We ran PBEsol on rescaled r2SCAN geometries on Br at a vacancy trap on the Si sublattice of titanium monosilicide (Pnma) (remark: not checked against measurements; the lowest interstitial has a host atom off its site, which may take a high barrier to reach; in the undisturbed crystal it would dissolve less, bind to vacancies more strongly and perhaps move faster; the small cell strains the interstitial, raising its energy) and found that its log₁₀ cv for 50% Br trapping at 100 °C (cv in vacancies per host atom) is -84.9, its log₁₀ cv for 50% Br trapping at 400 °C (cv in vacancies per host atom) is -47.0 and its log₁₀ cv for 50% Br trapping at 800 °C (cv in vacancies per host atom) is -29.4.
We ran harmonic transition-state theory on RPBE//rev-vdW-DF2 on CH₃CH₂OH* dissociation to CH₃CH₂O* and H* on the Mo(110) surface with 2.3 preadsorbed EtCp ligands per nm² (simulation cell of 1.75 nm² in the surface plane) (remark: the reactant is unbound in this method, so this means little) and found that its log10(kf/s⁻¹) at 200 °C is 8.0, its log10(kf/s⁻¹) at 300 °C is 8.6 and its log10(kf/s⁻¹) at 400 °C is 9.1.
We ran r2SCAN on an O atom (bonded to 4 Zn; 3.53 Å from the defect) at an O vacancy (charge +2; the missing O was bonded to 4 Zn; nearest metals Zn at 1.9 Å, Zn at 2.2 Å, Zn at 2.5 Å, Zn at 2.5 Å and Zn at 3.3 Å) in indium zinc oxide (amorphous, 1 In per 5 Zn) (remark: not checked against measurements; a learned potential made the glass; without the cell's charged background, about 0.2 eV higher per unit of positive charge; with the core hole its sign may differ) and found that its ΔEB(O 1s, initial state) with respect to the pristine-film O average is 0.47 eV and its initial-state O 1s core-level binding energy shift relative to the same atom in the defect-free structure is 0.13 eV.
When a Ge atom (in C6H18Cl2GeSbSi2; bonded to 2 Cl and Sb, and to O of the surface) of the adsorbed product of the step O-GeCl3* + Sb(SiMe3)3 → O-GeCl2(Sb(SiMe3)2)* + SiMe3Cl (earlier: GeCl4 binds at O-H and loses Cl as HCl) on hydroxylated α-cristobalite SiO₂(101) (single silanols, 4.9 OH/nm²) (coverage 0.61 × 10¹⁴ cm⁻²) is calculated with PBEsol ΔSCF on r2SCAN+rVV10 geometries (remark: not checked against measurements; a 3p hole stands in for the 3d one; the product may have lower forms; less sure, as electrons probably drifted into a level that the hole pulls down), the germanium 3d5/2 core-electron binding energy shift (ΔCEBE) from Ge bonded to 4 Cl in gaseous GeCl₄ is -1.96 eV.
We ran HSE06 on r2SCAN+rVV10 geometries on polar orthorhombic Hf₀.₅Zr₀.₅O₂ (space group 29) with cation-site Mg at 6.25% and compensating O vacancies on 3.12% of the O sublattice (epitaxial constraint: polar phase (001), biaxial strain -2%, orientation of lowest energy for this phase, 1 SQS, Hf₁₅Zr₁₅Mg₂O₆₂) (remark: not checked against measurements) and found that its calculated bandgap (counting any defect levels) is 5.37 eV.
When the reaction Ru(CH2CHCHCH2)(PhEt)* → Ru(cyclo[C(CH2CH2)CHCHCHCHCH])(CH2CHCHCH2)* + H* on Ru(10-15) precovered with 1.2 PhEt per nm² (1.69 nm² cell, PhEt: ethylbenzene) is calculated with r2SCAN+rVV10//rev-vdW-DF2 (remark: the same calculation in rev-vdW-DF2 missed its lab check on clean surfaces' barriers; the barrier may be too high, as the path starts above the reactants' lowest state; it binds differently on the clean surface), the ΔEa,app (covered − clean), with gas-phase reference states is -0.17 eV.
When an H atom (neighbours In at 1.79 Å (which has 4 O), In at 2.16 Å (5 O); nearest O at 2.80 and 2.82 Å) at an O vacancy holding one H (charge 0; as H on metal; the missing O was bonded to 2 In, 1 Ga and 1 Zn; nearest metals In at 1.9 Å, In at 2.5 Å, Zn at 2.6 Å, Ga at 2.9 Å and Zn at 3.4 Å) in low-density amorphous structure of InGaZnO₄ at 4.75 grams per cubic centimetre is calculated with r2SCAN (remark: a learned potential made the glass; it may ionize in a larger cell; this form is never the stable one in HSE06), the Ns↑ − Ns↓ in the atom's PAW sphere is 0.004 electrons.
We ran rev-vdW-DF2 on the band of the N-C stretch of CH2 bonded to C and N (mixed with the C-C stretch of CH3 bonded to C; the lower in wavenumber of 2 such; one mode per cell) at the reacting site after the step Si-H* + Hf(NEtMe)4 → Si-Hf(NEtMe)3* + HNEtMe on Si0.5Ge0.5(100)-(2×1), with one H on each dimer atom (1.2 nm² cell) (remark: not checked against measurements; one random arrangement of the alloy; the product may have lower forms) and found that its IR intensity per cell with the field normal to the surface is 0.7 km/mol.
When a rutile TiO₂/HfO₂ (101) superlattice (3/1 cation-layer stacking, stress-free P21/c structure, axes of ideal rutile, monodomain, clamped-cell response at 0 K) is calculated with LDA (remark: the same calculation in r2SCAN+rVV10 missed its lab check; the rutile cell can't hold a distortion that may lower it; functionals disagree on whether it's polar; undoped rutile TiO2 comes out much too soft), the average static dielectric constant is 207, the out-of-plane εs is 104, the total (electronic + ionic) dielectric constant along a is 171, the static permittivity εb is 267 and the static permittivity εc is 183.
We ran PBEsol + non-self-consistent spin-orbit coupling on rescaled r2SCAN geometries on a free-standing (0001) nanofilm (thickness 1.34 nm) of rhenium (P6₃/mmc) (6 atomic layers thick, [1-100] transport direction, T = 300 K) (remark: not checked against measurements) and found that its Sharvin conductance per width GSh/W at a Fermi-level offset of -0.2 eV is 21.4 G₀/nm, its Sharvin conductance per width GSh/W at a Fermi-level offset of -0.1 eV is 21.0 G₀/nm, its Sharvin conductance per width GSh/W at a Fermi-level offset of +0.1 eV is 17.3 G₀/nm and its Sharvin conductance per width GSh/W at a Fermi-level offset of +0.2 eV is 16.3 G₀/nm.
When NH₂ on a fluorinated rutile GeO₂(110) slab with 5.6 terminal and 5.6 bridging F per square nanometre (molecular adsorption, coverage 0.93 nm⁻²) is calculated with r2SCAN+rVV10, the net Bader charge of the adsorbate is 0.03 e, the vacuum-level change caused by the adsorbate is -0.48 eV and the absolute value of the Hirshfeld magnetic moment on the adsorbate is 0.99 μB.
We ran PW6B95-D3(BJ)//ωB97X-D3(BJ) on the formation of PtH(CH₂CHCH₂)₂(GeH₃) from Pt(CH₂CHCH₂)₂ and GeH₄ by gas-phase oxidative addition (remark: the same calculation in ωB97M-V missed its lab check on activation energies) and found that its ΔH‡(298 K) relative to separated reactants on the singlet surface is 35.0 kJ/mol.
We ran HISS on an extra carbon atom in an interstitial position near the SiO₂/SiC(1-100) boundary (4H polytype) (1.2 Å past interface 2 into the amorphous SiO₂, for q = +2 bound to 1 C + 3 Si, for q = -2 bound to 4 Si) (remark: one site in one model; one charge is only metastable; includes a wider rearrangement of the stack; the defect moves or rebonds away from this site; the same calculation in HSE06 missed its lab check) and found that its thermodynamic transition level ε(-1/-2) relative to the 4H-SiC valence band maximum is 3.74 eV.
When interstitial W in α-Al2O3 (R-3c) (net spin 1 μB at charge +5 and 0 μB at charge +4) is calculated with HSE06 (remark: one charge is never the lowest (negative U); the same atoms are lower as another defect; it has rearranged away from the named sites; a lower electronic state was found; an unsure charge correction; such energies were too low in their lab check), the vertical emission energy for radiative electron capture at charge state +5 is 3.68 eV, the E_opt (vertical), electron photoionization to the conduction band from charge +4 is 7.30 eV, the vertical optical emission energy, defect to valence band, charge +4 before capture is 0.82 eV and the vertical optical transition energy for hole ionization at q = +5 is 4.43 eV.
When a Cl atom (in ClGa; bonded to Ga, and to Ti of the surface) of reacted GaCl3 (split into ClGa (on Ti) and 2 × Cl (on Ti)) on bare TiN(100) (coverage 0.86 per nm²) is calculated with PBEsol ΔSCF on r2SCAN+rVV10 geometries (remark: its lab check passed, but had no case like this; other products may be lower), the Cl 2p3/2 binding energy (referenced to the Fermi level, calibrated to one measured line) is 198.57 eV.
We ran ωB97M-V/C-PCM//B3LYP-D4 on the wet-etch step in which HF cleaves the Si-O bond of Si(CH₂CH₂CF₃)(OH)₂-OSiH₃, a cluster representing a low-κ film or a silane monolayer, in aqueous solution (3 extra explicit H2O, [etchant] = 1 M, associative alternative to the lowest pathway found) (remark: this method missed its lab check) and found that its Gibbs free energy barrier at 25 °C (largest rise from the reactants or any preceding minimum) is 77.6 kJ/mol.